Simulation summary

With DFT (PBEsol), we obtain for Ta_3 cluster on the bare buckled-dimer Si(100) surface in its p(2×2) cell (prior to any reaction with the substrate) (remark: the same calculation in r2SCAN+rVV10 missed its lab check; an atom lies within the surface; rests on an intact structure that is metastable against reacting with the surface; the flat form isn't level) an energy of the heaped or upright form less the flat-lying form of 1.09 eV. With transition-state theory on ωB97M-V//r²SCAN+rVV10, we obtain for the reaction [C11H19O2]* + HfCp(NMe2)3 → NMe2* + [C11H19O2]Hf(C5H5)(NMe2)2* (HfCp(NMe2)3 = (cyclopentadienyl)tris(dimethylamido)hafnium) at a full inhibitor layer of 2,2,6,6-tetramethyl-3,5-heptanedione (enol) (bound by Hthd + OH* → C11H19O2* + H2O; 1.4 per nm²), less one molecule per cell, on amorphous SiO2 surface bearing 4.1 OH groups per nm² (lateral cell area 1.45 nm², under 10 Pa of gas) (remark: not checked against measurements; an unconfirmed saddle; one patch of a glass that a learned potential made; the slab has a lower form; with estimated vibrations) a log10 k_fwd (k_fwd in s⁻¹, adsorbed reactant) at 250 °C of -16.1. Calculations on a nearest-neighbor Ga(Zn)–v(In) pair in InGaZnO4 (IGZO) in P2/m, no. 10 (cations ordered, energetically most favourable configuration at each charge) with DD-r²SCAN (remark: not checked against measurements) yield a lowest of the three principal elastic dipole components, charge -2, Fermi level pinned to the VBM (positive = lattice dilation) of -4.1 eV, a second-largest principal value of the elastic dipole tensor P_ij at q = -2 with the Fermi level at the valence band edge (positive sign for expansion) of -0.7 eV and a maximum eigenvalue of the elastic dipole tensor P_ij for q = -2 and E_F = E_VBM (positive = expansive) of 0.1 eV. Calculations on a C atom (in CH3; bonded to 3 H, and to 3 Ru of the surface; one of 2 alike) of reacted InMe3 (split into CH3In (on Ru) and 2 × CH3 (on Ru)) on clean Ru(0001) (coverage 0.99 × 10¹⁴ cm⁻²) with PBEsol ΔSCF on r²SCAN+rVV10 geometries (remark: not checked against measurements; other products may be lower) yield a C 1s core-level shift relative to C bonded to 3 H and In in gas-phase InMe3, with the work function of the adsorbate-free surface added of -0.01 eV. Calculations on a vacuum-separated HfO2 (111) slab containing 2 cation planes and constructed from the cubic structure (space group Fm-3m) (clean surface) with r²SCAN+rVV10 (remark: the same calculation in HSE06 missed its lab check; the k-mesh can miss a band edge) yield an average bulk-referenced IP of the two surfaces of 7.01 eV. Calculations on BNB adsorbed on Ir(211) with r²SCAN+rVV10//rev-vdW-DF2 (remark: the same calculation in rev-vdW-DF2 missed its lab check) yield an E_f [BH3(g)/NH3(g)/H2(g) reference] of -3.77 eV.